r²SCAN+rVV10//rev-vdW-DF2 gives the c-C5* → CCCCC* step on the Mo (321) facet (ring-C5: a ring of bare carbon atoms) (remark: the same calculation in rev-vdW-DF2 missed its lab check) an activation barrier from the adsorbed reactant of 0.36 eV.

RPBE//rev-vdW-DF2 gives Ru(PF3)5(ads) → Ru(PF3)4(ads) + PF3(ads) on Ru(0001) (remark: the saddle is mainly another motion than the bond's breaking; the reactant is unbound in this method, so this means little) an activation barrier from the adsorbed reactant of 1.64 eV.

r²SCAN+rVV10//rev-vdW-DF2 predicts that the reaction CH* → C* + H* on Si-terminated C54-TiSi2(111) (remark: the same calculation in rev-vdW-DF2 missed its lab check) has an activation barrier from the adsorbed reactant of 1.28 eV.

rev-vdW-DF2 gives the decomposition of surface-bound HCO to surface-bound CO and hydrogen adatom on Ir(211) (remark: this method missed its lab check; the saddle is mainly another motion than the bond's breaking) an activation barrier from the adsorbed reactant of 0.52 eV.

RPBE//rev-vdW-DF2 gives the reaction N2H4* → 2 NH2* on Rh(111) precovered with 1.3 acac per nm² (1.57 nm² cell, acac: acetylacetonate) an activation barrier from the adsorbed reactant of 0.46 eV and a reverse activation barrier from the separately adsorbed products of 1.50 eV.